| Formula | Theory | Remark | Result |
|---|---|---|---|
| Fm-3m Pt(110) on Pnma Ni3B(010), fit 3 | r2SCAN+rVV10 | - | work of separation 4.44 J/m²; shortest distance across 2.29 Å; contact potential 0.506 eV |
| AlGaAs₂(001) [P-4m2] [zincblende (100)] with a ScS(100) [Fm-3m] overlayer | r2SCAN+rVV10 | this method failed a lab check: work of separation | work of separation 0.917 J/m² |
| BaBr₂(100) [Pnma] with an Au(111) [Fm-3m] overlayer | r2SCAN+rVV10 | this method failed a lab check: work of separation | work of separation 0.457 J/m² |
| Im-3m Li(110) on C2/m Ni3Sn4(20-1), fit 2 | r2SCAN+rVV10 | - | work of separation 1.91 J/m²; shortest distance across 2.38 Å; contact potential -1.16 eV |
| CaCN₂(01-12) [R-3m] with an Ag(100) [Fm-3m] overlayer | r2SCAN+rVV10 | this method failed a lab check: work of separation | work of separation 0.593 J/m² |
| Ga₂Te₅(121) [I4/m] with a ThIr₅(10-10) [P6/mmm] overlayer | r2SCAN+rVV10 | this method failed a lab check: work of separation | work of separation 2.58 J/m² |
| Ba₂NF(10-14) [R-3m] with an AlP(110) [F-43m] overlayer | r2SCAN+rVV10 | - | work of separation 1.01 J/m²; shortest distance across 1.85 Å; interface dipole 2.45 eV |
| Y₂O₃(110) [Ia-3] with a Cs₂TeCl₆(110) [Fm-3m] overlayer | r2SCAN+rVV10 | - | work of separation 0.293 J/m²; shortest distance across 2.79 Å; interface dipole 0.101 eV |
| Ba₂MgWO₆(110) [Fm-3m] with a Nb(110) [Im-3m] overlayer | r2SCAN+rVV10 | this method failed a lab check: work of separation | work of separation 1.90 J/m² |
| YSe(100) [Fm-3m] with a LaPd₃(110) [Pm-3m] overlayer, fit 2 | r2SCAN+rVV10 | - | work of separation 2.08 J/m²; shortest distance across 2.55 Å; contact potential 1.41 eV |
| Pm-3m BaNbO3(100) on Fm-3m Co(100) | r2SCAN+rVV10 | - | work of separation 2.49 J/m²; shortest distance across 2.53 Å; contact potential -2.33 eV |
| Fm-3m Pt(111) on P63/mmc MoS2(0001) | r2SCAN+rVV10 | this method failed a lab check: work of separation | work of separation 1.04 J/m² |